DFT results

Calculations on the Ru(10-11) slab with a single Ta-for-Ru substitution at 0.3 Å depth with rev-vdW-DF2 yield a height h of Ta above the top atoms of the bare surface of -0.16 Å, a Ta off-centering distance of 0.17 Å, a d_min(Ta–Ru) of 2.61 Å, a Bader net atomic charge Q(Ta) of 1.09 e and a largest atomic displacement in the host lattice of 0.05 Å.

With r2SCAN+rVV10 on rev-vdW-DF2 geometries, we obtain for an ordered monolayer of the silanetriol C8H20O3Si (O-H* + R-Si(OH)3 → O-Si(OH)2R* + H2O, R = octyl) on Si(111), with one OH on each top Si atom (remark: not checked against measurements; the silanes aren't cross-linked; a small difference, which magnifies errors) an energy change per molecule added on taking the packing density from 3.13 to 3.91 per nm² (negative if energy is released) of -0.6 eV.